Computed values

According to r²SCAN+rVV10, an M-phase (P21/c) HfO2 (-101) film with 8 layers of metal ions and vacuum on both sides (1×2 in-plane supercell, unpassivated) (remark: not checked against measurements) has an abs. IP polar displacement, cations vs. anions, film center of 0.023 Å and a magnitude of the out-of-plane cation–anion polar displacement at the film center of 0.000 Å.
According to HSE06 on r²SCAN geometries, an O atom (bonded to 3 In; 3.73 Å from the defect) at interstitial H (charge -1; as a hydroxyl; nearest metals Zn at 2.1 Å, Zn at 2.3 Å, Ga at 2.3 Å, In at 2.7 Å and In at 3.0 Å) in amorphous multicomponent oxide with In, Ga and Zn cations in a mole ratio of 2:1:1 (remark: such values missed their lab check; a learned potential made the glass; it may ionize in a larger cell; metals trap two of the electrons, and in HSE06 such forms are almost never as stable as charge +1) has a ¹⁷O quadrupole coupling constant (C_Q) of 4.38 MHz.
According to PBEsol, the step along [-12-10] (that of faces tilted towards (0001)) on the (10-11) surface of Ru (P63/mmc) (unreconstructed, terrace ending in a close pair of planes, one layer high, from the vicinal (30-34) surface with terraces 15.6 Å wide, lowest-energy edge termination in PBEsol, whose least coordinated atom is Ru with 7 neighbours) (remark: such dipoles came out smaller than the few measured ones) has a dipole moment per step-edge period μ_step (positive for a work function decrease) of 0.179 D.
According to r²SCAN+rVV10, a (001) superlattice of rutile TiO2 and ZrO2 (3 and 1 cation planes in turn, stress-free, space group Imma, the ideal rutile cell's axes a ≤ b) (remark: not checked against measurements) has a length of lattice vector a of 4.664 Å, a length of lattice vector b of 4.664 Å, a unit-cell edge length c of 3.040 Å, a V_cell/Z of 33.05 Å3 and a maximum angular distortion of the unit cell from 90° of 1.4 deg.
At the RPBE ΔSCF on r²SCAN+rVV10 geometries level, an N atom (bonded to 2 H and C) of gaseous tert-butylamine (tBuNH2) (in the isolated-molecule limit) shows a N 1s core ionization energy (vacuum-level reference, calibrated using one measured peak) of 404.49 eV and a N 1s XPS peak shift in binding energy, referenced to N with 3 bonded H neighbours in NH3 vapour of -1.03 eV.
At the RPBE on rescaled r²SCAN geometries level, cleavage on the (111) plane of Pt (Fm-3m) (fracture between adjacent planes of atoms initially 2.27 Å apart) (remark: not checked against measurements) shows a relaxed cleavage energy (sum over both faces, 1×1 cell) of 2.55 J/m², an ideal work of separation W_sep to create two unrelaxed surfaces of 2.56 J/m² and a peak cohesive stress in unrelaxed cleavage, approximated by the stress at r2SCAN's peak-stress opening of 23.0 GPa.
At the r2SCAN level, an O atom (bonded to 2 In, 1 Ga and 1 Zn; 2.38 Å from the defect) at an O vacancy holding one H (charge +1; as H on metal; the missing O was bonded to 1 In, 1 Ga and 1 Zn; nearest metals Ga at 1.6 Å, Zn at 2.0 Å, In at 2.4 Å, Zn at 3.5 Å and Zn at 3.7 Å) in amorphous multicomponent oxide with In, Ga and Zn cations in a mole ratio of 2:1:2 (remark: not checked against measurements; a learned potential made the glass; without the cell's charged background, about 0.2 eV higher per unit of positive charge; with the core hole its sign may differ) shows an initial-state contribution to the O 1s binding energy shift from the average over O atoms in the defect-free film of 0.65 eV and a change in the atom's initial-state O 1s binding energy on introducing the defect of 0.51 eV.
At the scalar-relativistic r²SCAN level, the Ar + Sc system (two neutral atoms in free space) (lowest state found, a positive value means Sc is the positive end of the dipole) shows a dipole moment with the atoms 0.2 Å apart of -0.72 D, a dipole moment with the atoms 0.25 Å apart of -1.46 D, a dipole moment with the atoms 0.3 Å apart of -0.20 D, a dipole moment with the atoms 0.35 Å apart of -0.64 D, a dipole moment with the atoms 0.4 Å apart of -0.76 D and a dipole moment with the atoms 0.45 Å apart of 3.18 D.
At the PBE0-D3(BJ) on r²SCAN+rVV10 geometries level, the reaction Si-F + NH3 → Si-NH2 + HF of one molecule with one Si-F bond in fluorosilicate glass (SiOF) with 7% F (modelled as Si36F8O68) (at one 1.58 Å bond picked as typical, with the attacked Si bonded to F at 1.58, O at 1.61, O at 1.61 and O at 1.61 Å, and the leaving F to 1 Si) (remark: the glass is a bond-switching model) shows a calculated Eg (Γ point, unreacted cell without the molecule) of 8.46 eV, a calculated HOMO–LUMO gap of the reactant-complex cell at Γ of 8.09 eV, a calculated supercell bandgap at the Γ point in the transition state of 7.92 eV and a calculated Γ-point band gap of the product supercell of 6.78 eV.
At the transition-state theory with Eckart tunneling on r²SCAN-D4//ωB97X-D3(BJ) level, gas-phase ligand exchange between BCl3 and SiH2Cl2 to form BHCl2 and SiHCl3 (remark: not checked against measurements) shows a log10 k at 100 °C (high-pressure limit, k in cm³ molecule⁻¹ s⁻¹) of -26.7, a log10 k at 200 °C (high-pressure limit, k in cm³ molecule⁻¹ s⁻¹) of -24.2, a log10 k at 300 °C (high-pressure limit, k in cm³ molecule⁻¹ s⁻¹) of -22.5 and a log10 k at 400 °C (high-pressure limit, k in cm³ molecule⁻¹ s⁻¹) of -21.3.
At the r²SCAN on r²SCAN+rVV10 geometries level, a surface Al atom (bonded to 6 Ni and 4 Al, and to N of the adsorbate; 0.1 Å above the adsorbate-free surface's top heavy atom) beside intact adsorbed NO on bare NiAl(110) (coverage 1.08 per nm²) shows a ground-state Bader charge of Al of 1.74 e and a Bader charge on Al in the core-hole state, including the charge of the hole of 0.56 e.
At the transition-state theory on r²SCAN+rVV10 level, the reaction O-H* + SiMe3(NMe2) → O-SiMe3* + HNMe2 (SiMe3(NMe2) = (dimethylamino)trimethylsilane) on β-Si3N4(0001) slab carrying 6.0 OH and 6.0 NH surface groups per nm² (A = 1.50 nm², P = 10 Pa) (remark: this method missed its lab check on sticking probabilities; a higher saddle may lie on the way; the saddle covers only part of the step; the slab has a lower form) shows a log10 of the net rate per site in s⁻¹ at 150 °C, for this reaction in the absence of competing ones of -0.4, a log10 of the net rate per site in s⁻¹ at 250 °C, for this reaction in the absence of competing ones of -0.9, a log10 of the net rate per site in s⁻¹ at 350 °C, for this reaction in the absence of competing ones of -1.2 and a log10 of the net rate per site in s⁻¹ at 450 °C, for this reaction in the absence of competing ones of -1.4.
According to LC-ωPBE-D3(BJ)/SMD//B3LYP-D4, the aqueous cleavage of the B-O bond of B(OH)2-OSi(OH)3 (a cluster model of borosilicate glass) by HF2⁻ with NH4⁺ (3 further explicit waters, etchant at 1 mol/L, its parts already together, associative path) (remark: this method missed its lab check) has a ΔG of the product complex vs. separated reactants (25 °C) of -6.8 kJ mol⁻¹.
At the r²SCAN-D4//ωB97X-D3(BJ) level, gaseous CuCl(NMe3) (name: chloro(trimethylamine)copper) (remark: not checked against measurements; the double hybrid and the other functionals disagree) shows a vertical IP of 8.36 eV and an AIE of 8.17 eV.
At the r²SCAN+rVV10//rev-vdW-DF2 level, CH2C(CH2)NCCH2* dissociation into CH2C(CH2)N* and CH2C* on the Al-terminated θ-CuAl2(001) surface (remark: not checked against measurements; the surface itself rearranges) shows a surface reaction energy ΔE, each adsorbate in its own cell of -0.71 eV.
According to ωB97M-V//ωB97X-D3(BJ), the gas-phase reaction HCl + cyclo[CH2SiH2CH2SiH2] → CH3SiH2CH2SiH2Cl (second reactant: a molecular model of a carbosilane ring of two Si; surface modeled: a low-k organosilicate) has an Eckart tunneling correction factor for the highest transition state at 100 °C of 1.1, an Eckart tunneling correction factor for the highest transition state at 200 °C of 1, an Eckart tunneling correction factor for the highest transition state at 300 °C of 1 and an Eckart tunneling correction factor for the highest transition state at 400 °C of 1.
According to rev-vdW-DF2, the surface reaction SiOC(CH3)(CHC(CH3)(O))(ads) → acac(ads) + Si(ads) on Rh(211) (acac: acetylacetonate) has an O-Si bond length in the transition state (breaking bond) of 2.91 Å, a modulus of the imaginary harmonic frequency of the transition structure on a rigid slab of 47 1/cm, a Bader charge on the adsorbate in the transition state (net) of 0.18 e and a ZPE difference between transition state and initial state of -0.03 eV.
According to LDA, TiO2 in the rutile structure (P42/mnm phase, (001) film epitaxially constrained to the RhO2 lattice, ideal rutile frame with a ≤ b) (remark: not checked against measurements) has a length of lattice vector a of 4.428 Å, a length of lattice vector b of 4.428 Å, a unit-cell edge length c of 2.978 Å and a V_cell/Z of 29.20 Å3.
According to r²SCAN-D4//PBE0-D3(BJ), the gas-phase reaction Zr(NMe2)3(NEtMe) → ZrH(NMe2)3 + MeN=CHMe (remark: not checked against measurements) has an enthalpy change of the reaction at 298 K of 172.9 kJ mol⁻¹.
According to HISS, P on O's site in alpha-Al2O3 (R-3c) (net spin 1 μB at charge 0 and 0 μB at charge -1) (remark: such barriers missed their lab check, and real ones can be far lower) has a ΔEb for electron capture, q = 0 (classical, from potential energy curves along the configuration coordinate) of 1.97 eV and a Marcus barrier for conduction-band electron capture by the 0 charge state of 2.00 eV.
At the harmonic transition-state theory on RPBE//rev-vdW-DF2 level, Mo(N(CH3)2)2* → Mo(N(CH3)2)* + N(CH3)2* on the Mo(321) surface shows a log10(kf/s⁻¹) at 200 °C of 8.6, a log10(kf/s⁻¹) at 300 °C of 9.3, a log10(kf/s⁻¹) at 400 °C of 9.8 and a lg(k_rev/s⁻¹) at 300 °C, site-normalised, unit coverages of 2.2.
According to transition-state theory on rev-vdW-DF2//r²SCAN+rVV10, bis(ethylcyclopentadienyl)ruthenium adsorbed on a full inhibitor layer of butylphosphonic acid (bound by BuPO3H2 → PC4H10O3* + ½ H2; 5.6 per nm²), less one molecule per cell, on clean TiN(100) surface (A = 1.78 nm², P = 10 Pa) (remark: not checked against measurements; with estimated vibrations) has a log10 θeq of the intact molecule at 250 °C, neglecting reactions of -10.0.
At the HSE06 on r²SCAN geometries level, a Ga atom (neighbours O at 1.81, 1.85 and 1.94 Å; nearest metal Zn at 2.99 Å; 1.82 Å from the defect) with the most spin in its sphere at an O vacancy (charge +1; the missing O was bonded to 1 In, 1 Ga and 2 Zn; nearest metals Ga at 1.8 Å, Zn at 2.1 Å, Zn at 2.5 Å, In at 2.6 Å and Ga at 3.5 Å) in InGaZnO4 (amorphous, quench rate = 3 K/ps) (remark: not checked against measurements; a learned potential made the glass; it may ionize in a larger cell; this method's Ga and In couplings were 30 to 70% too small in two measured radicals; the isotropic part lacks core polarization; this form is never the stable one in HSE06) shows an isotropic ⁶⁹Ga hyperfine interaction A_iso of 1422 MHz, a ⁶⁹Ga principal hyperfine coupling (smallest in magnitude) of 1366 MHz, a ⁶⁹Ga HFC tensor principal value of intermediate magnitude of 1369 MHz and a ⁶⁹Ga hyperfine tensor eigenvalue of greatest magnitude of 1532 MHz.
At the HSE06 ΔSCF on r²SCAN+rVV10 geometries level, a Cl atom (bonded to Si of the surface) of reacted SiH2Cl2 (split into ClH2Si (on Si) and Cl (on Si)) on clean (100) surface of silicon with p(2×2) ordering of buckled dimers (coverage = 0.85/nm2) (remark: its lab check passed, but had no case like this; other products may be lower) shows a Cl 2p3/2 binding energy (referenced to the vacuum level of the adsorbate-free surface, calibrated to one measured line) of 204.00 eV.
According to HISS, chlorine incorporated in place of oxygen in an amorphous In-Zn-O network (In-to-Zn ratio of 1 to 1) (mean over sites, Fermi level at the conduction band minimum, against ½Cl2 and ½O2) (remark: a learned potential made the glass; not checked against measurements; some sites trap no further electrons) has a formation energy in charge state +1 of 1.56 eV.
At the r²SCAN+rVV10 level, wurtzite ZnO with 33.3% Ca on the cation sublattice (zero external stress, random alloy modelled by one Zn32Ca16O48 SQS) (remark: not checked against measurements) shows a stiffened longitudinal acoustic velocity along c of 5.87 km/s.
At the CCSD(T)//ωB97X-D3(BJ) level, the electron-induced heterolytic cleavage TaOCl3 → TaOCl2⁺ + Cl⁻ in the gas phase (remark: not checked against measurements) shows a minimum energy thermochemically required for the reaction at 0 K of 9.98 eV.
According to HISS, an N vacancy near the interface of pseudomorphic Al0.25Ga0.75N on GaN(0001) (6.0 Å into the Al0.25Ga0.75N from interface 1, the Ga face, (0001), of GaN against Al0.25Ga0.75N, at a site bonded to 1 Al + 3 Ga) (remark: one site in one model; the same calculation in HSE06 missed its lab check) has an E(+3/+1) − EV, with EV of GaN of 1.06 eV, an E(+1/0) − EV, with EV of GaN of 3.77 eV and an E(0/-1) − EV, with EV of GaN of 3.94 eV.
According to RPBE//rev-vdW-DF2, SiI3N(CH3)2 on Si-terminated TiSi(210) (b < c < a setting) (remark: the same calculation in rev-vdW-DF2 missed its lab check) has an energy of adsorption (negative = exothermic) of 0.09 eV and a formation energy relative to CH4(g), NH3(g), SiH4(g), HI(g) and H2(g) of 0.30 eV.
At the r²SCAN+rVV10 level, Ca-Si co-doped wurtzite AlN with 12.5% Ca and 12.5% Si on the cation sites (zero external stress, random alloy modelled by one Al36Ca6Si6N48 SQS) shows a cell volume per cation of 21.89 Å3, a c/a axial ratio of 1.595 and a mean wurtzite internal parameter u of 0.3830.
According to LC-ωPBE-D3(BJ)/SMD//B3LYP-D4, the aqueous oxidation of the Si-H bond of Si-H on the dimer of a nine-atom cage cut from Si(100) and capped with H (a cluster model of silicon) by peracetic acid (3 additional explicit water molecules, 1 M etchant, single-step oxidation) (remark: this method missed its lab check; the change with temperature is unreliable; B3LYP-D4 and ωB97M-V disagree, so the saddle may be misplaced) has a log10 of the per-bond transition state theory rate in s⁻¹ at 80 °C in 1 M etchant of -12.1.
According to harmonic transition-state theory on r²SCAN+rVV10//rev-vdW-DF2, the reaction BBB* → B2* + B* on Si-terminated IrSi(011) (axes b < a < c) (remark: the same calculation in rev-vdW-DF2 missed its lab check on barriers; the saddle has no imaginary mode on a rigid slab) has a log10(kf/s⁻¹) at 200 °C of 6.2, a log10(kf/s⁻¹) at 300 °C of 7.4, a log10(kf/s⁻¹) at 400 °C of 8.2 and a lg(k_rev/s⁻¹) at 300 °C, site-normalised, unit coverages of 10.9.